The Al–Al complex (Al_In–Al_In) in bixbyite In2O3 [Ia-3, cubic] (charge +1, spin 1/2, on the In site with 6 O at a mean 2.18 Å and the In site with 6 O at a mean 2.19 Å, about C1 symmetry, nucleus: In with 6 O at 2.11 to 2.34 Å, 2.34 Å from the atom with the most spin) was studied in DD-PBE0 on HSE06 geometries, where its indium-115 quadrupole coupling constant eQV_zz/h equals 213 MHz and its net spin within the atom's Voronoi cell equals -0.003 electrons.